Calculated properties

compound  space group  system  theory  remark  result
trigonal PbZnSeTe  P3m1  atomically thin sheet, 1-layer  PET-OMat-S+D3(BJ) (machine-learned potential)  -  cleavage energy 0.39 J/m²
orthorhombic Pd3CuGa2  Ibam  -  HSE06  doubtful: it includes the strain energy of another functional's geometry  formation energy -0.66 eV per atom